DFT results

compound; space group; system; theory; result
SrCaRu2O6; I-42m; +3% uniaxial strain along [100]; SevenNet-l3i5 (machine-learned potential); "strain energy Es 4.587 meV atom⁻¹; stress along the uniaxial loading direction (positive for tension) 4.041 GPa"
FeCo4Ni3; P3m1; +3.6% shear strain between [11-20] and [1-100]; MEAM (force field); "strain energy Es 3.945 meV atom⁻¹; shear stress τ 3.164 GPa"
KCl (potassium chloride); -; -2.4% biaxial strain in the (001) plane; PBE; "strain energy Es 5.778 meV atom⁻¹; ⟨σ∥⟩ (tension positive) -1.172 GPa"
MgZnO2; R3m; +1% biaxial strain in the (0001) plane; MACE-MPA-0 (machine-learned potential); "strain energy Es 1.835 meV atom⁻¹; ⟨σ∥⟩ (tension positive) 2.360 GPa"
LaBiO3; R3c; +2% uniaxial strain along [0001]; PBEsol; "strain energy Es 0.738 meV atom⁻¹; stress along the uniaxial loading direction (positive for tension) 0.895 GPa"
HfSnS2Se2; P3m1; -3% biaxial strain in the (0001) plane; PET-MAD-S 1.6+D3(BJ) (machine-learned potential); "strain energy Es 22.20 meV atom⁻¹; ⟨σ∥⟩ (tension positive) -5.000 GPa"
Cu6InBi; Pmm2; +3% biaxial strain in the (001) plane, other dimensions held; PET-MAD-S 1.6 (machine-learned potential); "strain energy Es 17.46 meV atom⁻¹; ⟨σ∥⟩ (tension positive) 5.851 GPa"
YSc2In3N6; Cm; +1.2% biaxial strain in the (001) plane; MACE-MPA-0 (machine-learned potential); "strain energy Es 2.959 meV atom⁻¹; ⟨σ∥⟩ (tension positive) 3.006 GPa"